Calculated properties

According to r²SCAN + Landauer transport, the asymmetric 44.4° grain boundary (1 -11 5)/(-1 -1 1) (Σ21) in bcc W (remark: this method missed its lab check; a form of nearly equal energy has another resistance) has a Sharvin-corrected specific resistance of 1.24 fΩ m², a mean electron reflection probability for incidence from the (1 1̄1 5) grain of 51.5 %, a mean electron reflection probability for incidence from the (1̄ 1̄ 1) grain of 51.0 % and a ballistic Landauer conductance per unit area of 0.4135 ×10¹⁵ S/m². According to PBEsol + Landauer transport, the Σ61 (650)[001] symmetric tilt grain boundary in fcc Rh (remark: the same calculation in r2SCAN missed its lab check; a lower structure may exist; may depend on the cell's size) has a Sharvin-corrected specific resistance of 0.184 fΩ m², a 1 − T̄ (T̄ = mean electron transmission probability) of 29.8 % and a ballistic Landauer conductance per unit area of 1.623 ×10¹⁵ S/m². At the PBEsol + Landauer transport level, the interface between bcc W(110) and CsCl-structured IrAl(110) (bottom layer first, 4 lower to 2 upper surface cells, strain at most 2.9%, close-packed rows parallel) (remark: the same calculation in r2SCAN missed its lab check on sharp joins of pure metals; an idealized interface) shows a Sharvin-corrected specific resistance of 8.62 fΩ m², a 1 − T̄ for electrons incident from the lower W (T̄ = mean transmission probability) of 90.4 %, a mean electron reflection probability, upper IrAl side of 71.4 % and a ballistic Landauer conductance per unit area of 0.09386 ×10¹⁵ S/m². According to PBEsol + SOC + Landauer transport, the Σ9 (114)[1-10] symmetric tilt grain boundary in bcc Ta (remark: the same calculation in r2SCAN missed its lab check; may include another fault beside the boundary; may depend on the cell's size) has a Sharvin-corrected specific resistance of 1.19 fΩ m², a 1 − T̄ (T̄ = mean electron transmission probability) of 68.2 % and a ballistic Landauer conductance per unit area of 0.5718 ×10¹⁵ S/m². According to LAK + Landauer transport, the asymmetric 51.7° grain boundary (6 -8 5)/(2 0 -1) (Σ25) in L12 Al3Sc (remark: the same calculation in r2SCAN missed its lab check on pure metals' clean boundaries) has a Sharvin-corrected specific resistance of 2.07 fΩ m², a mean electron reflection probability for incidence from the (6 8̄ 5) grain of 53.0 %, a mean electron reflection probability for incidence from the (2 0 1̄) grain of 54.8 % and a ballistic Landauer conductance per unit area of 0.2601 ×10¹⁵ S/m². According to r²SCAN + Landauer transport, the fcc Cu(111) / 4 atomic planes of fcc Al(111) / fcc Cu(111) junction (lowest layer named first, shared in-plane supercell holding 9:7:9 surface cells, peak strain 1%, angle between close-packed rows across the lower interface 19°, across the upper 19°, metal on both sides oriented alike) (remark: this method missed its lab check on sharp joins of pure metals; an idealized interface) has a Sharvin-corrected specific resistance of 0.228 fΩ m², a 1 − T̄ (T̄ = mean electron transmission probability) of 20.3 % and a ballistic Landauer conductance per unit area of 0.8910 ×10¹⁵ S/m². According to r²SCAN + Landauer transport, the Σ83 (735)[11-2] symmetric tilt grain boundary in CsCl-type IrAl (remark: this method missed its lab check on pure metals' clean boundaries; may not be converged) has a Sharvin-corrected specific resistance of 9.19 fΩ m², a 1 − T̄ (T̄ = mean electron transmission probability) of 74.0 % and a ballistic Landauer conductance per unit area of 0.08059 ×10¹⁵ S/m². According to LAK + Landauer transport, the bcc Mo(110) / 4 atomic planes of hcp Ti(0001) / fcc Cu(111) junction (listed from the bottom up, matched at 10:9:12 surface cells, strained by up to 1.9%, each crystal's close-packed rows turned from the last one's by 0° then 29°) (remark: the same calculation in r2SCAN missed its lab check on sharp joins of pure metals; an idealized interface) has a Sharvin-corrected specific resistance of 5.79 fΩ m², a 1 − T̄ for electrons incident from the lower Mo (T̄ = mean transmission probability) of 86.8 %, a mean electron reflectivity seen from the upper Cu of 86.6 % and a ballistic Landauer conductance per unit area of 0.1496 ×10¹⁵ S/m².